{"compound": "tetragonal La2Rh4NiPtB2", "space_group": "I4/mmm", "method": "PBEsol", "near-Fermi-level density of states (DOS, window half-width ≈ 0.4 eV) [states/eV per atom]": 0.213, "shear modulus (VRH average) [GPa]": 61.56, "Hill-averaged Young's modulus [GPa]": 165.9, "max. Γ phonon freq. (computed cell) [1/cm]": 627.3, "ΔE_mix vs. P4/mmm LaRh2PtB and P4/mmm LaRh2NiB [meV per atom]": -1.891, "Poisson's ratio νH in the Hill approximation": 0.347}
{"compound": "tetragonal HfTiP", "space_group": "P4/nmm", "method": "r²SCAN", "near-Fermi-level density of states (DOS, window half-width ≈ 0.4 eV) [states/eV per atom]": 0.495, "max. Γ phonon freq. (computed cell) [1/cm]": 404.8}
{"compound": "rock-salt SnSb", "space_group": "Fm-3m", "method": "AM05", "near-Fermi-level density of states (DOS, window half-width ≈ 0.4 eV) [states/eV per atom]": 0.416}
{"compound": "Pt3S2Se4", "space_group": "Cm", "method": "LDA", "near-Fermi-level density of states (DOS, window half-width ≈ 0.4 eV) [states/eV per atom]": 0.204}
{"compound": "orthorhombic MnFeAl", "space_group": "Fmm2", "method": "LDA (VWN)", "near-Fermi-level density of states (DOS, window half-width ≈ 0.4 eV) [states/eV per atom]": 1.122, "maximum local spin moment [μ_B]": 0.000}
{"compound": "hexagonal Hf6Se5S", "space_group": "P-62m", "method": "r²SCAN", "near-Fermi-level density of states (DOS, window half-width ≈ 0.4 eV) [states/eV per atom]": 0.301, "max. Γ phonon freq. (computed cell) [1/cm]": 292.4, "ΔE_mix vs. P63/mmc HfSe and P63/mmc HfS [meV per atom]": 8.705}
{"compound": "monoclinic Ti2Ni3", "space_group": "C2/m", "method": "r²SCAN", "near-Fermi-level density of states (DOS, window half-width ≈ 0.4 eV) [states/eV per atom]": 0.806}
{"compound": "Sr3Sc2O7", "space_group": "I4/mmm", "method": "optB86b-vdW", "near-Fermi-level density of states (DOS, window half-width ≈ 0.4 eV) [states/eV per atom]": 0.911}
{"compound": "monoclinic Sc6As2PSe3", "space_group": "C2/m", "method": "PBEsol", "near-Fermi-level density of states (DOS, window half-width ≈ 0.4 eV) [states/eV per atom]": 0.394}
{"compound": "tetragonal Rh3As2", "space_group": "P-4m2", "method": "vdW-DF-cx", "near-Fermi-level density of states (DOS, window half-width ≈ 0.4 eV) [states/eV per atom]": 0.603}
{"compound": "Mo2Ru2CoIrSi6", "space_group": "Fmm2", "method": "BEEF-vdW", "near-Fermi-level density of states (DOS, window half-width ≈ 0.4 eV) [states/eV per atom]": 0.463}
{"compound": "monoclinic Y3Zn2Al", "space_group": "C2/m", "method": "PBEsol", "near-Fermi-level density of states (DOS, window half-width ≈ 0.4 eV) [states/eV per atom]": 0.791, "max. Γ phonon freq. (computed cell) [1/cm]": 264.1}
{"compound": "Y8Si5C", "space_group": "I-4", "method": "PBEsol", "near-Fermi-level density of states (DOS, window half-width ≈ 0.4 eV) [states/eV per atom]": 0.425}
{"compound": "orthorhombic Ir6Zn3ZrAl2", "space_group": "Immm", "method": "LDA", "near-Fermi-level density of states (DOS, window half-width ≈ 0.4 eV) [states/eV per atom]": 0.245}
{"compound": "MgAuAl", "space_group": "F-43m", "method": "SCAN", "near-Fermi-level density of states (DOS, window half-width ≈ 0.4 eV) [states/eV per atom]": 0.378}
{"compound": "NbS2", "space_group": "C2/m", "method": "rVV10", "near-Fermi-level density of states (DOS, window half-width ≈ 0.4 eV) [states/eV per atom]": 0.554, "max. Γ phonon freq. (computed cell) [1/cm]": 375.5}
{"compound": "tetragonal La4CoIr3Ge4", "space_group": "I-42m", "method": "HSE06", "near-Fermi-level density of states (DOS, window half-width ≈ 0.4 eV) [states/eV per atom]": 0.318, "spin polarization near the Fermi level [%]": 3.50, "maximum local spin moment [μ_B]": 1.759, "ΔE_mix vs. P4/nmm LaCoGe and P4/nmm LaIrGe [meV per atom]": 24.73}
{"compound": "Au2B", "space_group": "Pnnm", "method": "r²SCAN", "near-Fermi-level density of states (DOS, window half-width ≈ 0.4 eV) [states/eV per atom]": 0.294, "max. Γ phonon freq. (computed cell) [1/cm]": 525.9}
{"compound": "orthorhombic Co2RhNi3Mg6", "space_group": "Immm", "system": "under biaxial strain of +2% in the (001) plane, other dimensions fixed", "method": "r²SCAN", "near-Fermi-level density of states (DOS, window half-width ≈ 0.4 eV) [states/eV per atom]": 0.679, "energy relative to the unstrained structure [meV per atom]": 8.477, "mean in-plane stress (negative in compression) [GPa]": 4.652}
{"compound": "Ta2Ru6AlZn3", "space_group": "I4mm", "method": "r²SCAN", "near-Fermi-level density of states (DOS, window half-width ≈ 0.4 eV) [states/eV per atom]": 0.646, "max. Γ phonon freq. (computed cell) [1/cm]": 316.5, "ΔE_mix vs. P4/mmm TaRu3Al2 and P4/mmm TaRu3Zn2 [meV per atom]": 6.933}
{"compound": "trigonal Hf2Ta3MoC6", "space_group": "P-3m1", "method": "HISS+SOC", "near-Fermi-level density of states (DOS, window half-width ≈ 0.4 eV) [states/eV per atom]": 0.250}
{"compound": "monoclinic Ba3Te", "space_group": "C2/m", "method": "HSE06", "near-Fermi-level density of states (DOS, window half-width ≈ 0.4 eV) [states/eV per atom]": 1.038, "max. Γ phonon freq. (computed cell) [1/cm]": 100.1}
{"compound": "tetragonal Hf4RhAu", "space_group": "P4/mmm", "method": "TM", "near-Fermi-level density of states (DOS, window half-width ≈ 0.4 eV) [states/eV per atom]": 0.608}
{"compound": "Pt10SnGe", "space_group": "P-1", "method": "GAM", "near-Fermi-level density of states (DOS, window half-width ≈ 0.4 eV) [states/eV per atom]": 0.839}